Simulation summary

In-Ga-O in the amorphous phase (In:Ga at. ratio 2:1), O atom (neighbours Ga at 2.00 Å (which has 5 O), In at 2.03 Å (5 O), In at 2.22 Å (6 O); 2.71 Å from the defect) at an O vacancy (charge 0; the missing O was bonded to 2 In and 1 Ga; nearest metals In at 1.7 Å, Ga at 1.9 Å, In at 2.4 Å, In at 3.4 Å and In at 3.4 Å); LAK with a full core hole on r²SCAN geometries (remark: such values missed their lab check; a learned potential made the glass; it may ionize in a larger cell); shift of the onset of the O K-edge absorption (relative to the same atom without the defect) -0.57 eV; shift of the centroid of the O K-edge absorption (relative to the same atom without the defect) -0.08 eV
In-Ga-O in the amorphous phase (In:Ga at. ratio 1:2), hydroxyl's O at interstitial H (charge +1); r²SCAN with half a core hole (remark: such values missed their lab check; a learned potential made the glass; some sites aren't minima in HSE06; some sites include a lasting rearrangement of the glass); shift of the onset of the O K-edge absorption (relative to the same atom without the defect, highest of 32 sites) 2.92 eV; scatter (1σ) of the shift of the onset of the O K-edge absorption (over 32 sites) 0.46 eV; shift of the onset of the O K-edge absorption (relative to the same atom without the defect, mean over the 7 sites where it's bonded to 2 Ga) 2.10 eV; shift of the onset of the O K-edge absorption (relative to the same atom without the defect, mean over the 7 sites where it's bonded to 2 In and 1 Ga) 1.87 eV; shift of the onset of the O K-edge absorption (relative to the same atom without the defect, mean over the 10 sites where it's bonded to 1 In and 1 Ga) 1.84 eV; shift of the onset of the O K-edge absorption (relative to the same atom without the defect, mean over the 4 sites where it's bonded to 1 In and 2 Ga) 1.84 eV
low-density non-crystalline InGaZnO₄ (mass density 4.75 g/cm³), O atom (neighbours Ga at 1.83 Å (which has 3 O), In at 2.03 Å (5 O), Zn at 2.10 Å (4 O); 3.14 Å from the defect) at an O vacancy (charge 0; the missing O was bonded to 1 In, 1 Ga and 1 Zn; nearest metals In at 1.6 Å, Ga at 1.7 Å, Zn at 1.8 Å, In at 3.7 Å and Zn at 4.0 Å); LAK with a full core hole on r²SCAN geometries (remark: such values missed their lab check; a learned potential made the glass); shift of the onset of the O K-edge absorption (relative to the same atom without the defect) -0.58 eV; shift of the centroid of the O K-edge absorption (relative to the same atom without the defect) 0.13 eV
amorphous In-Ga-Zn-O (In:Ga:Zn = 3:2:1), O atom (of a hydroxyl; neighbours Ga at 1.87 Å (which has 4 O), In at 2.07 Å (6 O); H at 1.019 Å; 1.02 Å from the defect) at interstitial H (charge +1; as a hydroxyl; nearest metals Ga at 2.4 Å, In at 2.6 Å, In at 2.9 Å, In at 2.9 Å and In at 3.1 Å); r²SCAN with half a core hole (remark: such values missed their lab check; a learned potential made the glass; includes a lasting rearrangement of the glass); shift of the onset of the O K-edge absorption (relative to the same atom without the defect) 1.60 eV; shift of the centroid of the O K-edge absorption (relative to the same atom without the defect) 1.90 eV